Simulation summary

Compound & System & Method & Remark & Result \\
\hline
parallel bilayer of CdI2-type ZnCl2 on GaS in AbbA BcA stacking & stacking notation starts at the bottom, capitals mark anions, common in-plane lattice imposed on the layers & rev-vdW-DF2 & not checked against measurements & perpendicular distance between facing atomic planes of neighbouring layers 3.128 Å; potential step (top vacuum minus bottom vacuum) 71.4 mV; rigid-layer shear mode frequency 16.1 cm⁻¹; interlayer breathing frequency ω$_{LB}$ in the rigid-layer model 33.3 cm⁻¹ \\
α-cristobalite SiO$_2$(101) slab with 4.9 single Si–OH groups per square nanometer of surface & reaction Ge-O-H* + SiMe3(NMe2) → Ge-O-SiMe3* + HNMe2 (next cycle's ligand exchange; following O-H* + GeCl4 → O-GeCl3* + HCl and then O-GeCl3* + H2O → O-GeCl2(OH)* + HCl and then O-GeCl2(OH)* + H2O → O-GeCl(OH)2* + HCl and then O-GeCl(OH)2* + H2O → O-Ge(OH)3* + HCl; the grafted Ge is bonded to one O of the surface), 1.63 nm² supercell & r2SCAN+rVV10 & - & energy of the slab's highest occupied state with respect to vacuum prior to reaction -8.07 eV; E$_{LUMO}$ of the slab vs. vacuum (before the step) -1.61 eV; transition-state shift in the cell's outward dipole with respect to the surface before the reaction step 0.19 e Å \\